First-principles data

[r²SCAN+rVV10] As₂SiSn (No. 160): bulk modulus B = 35 GPa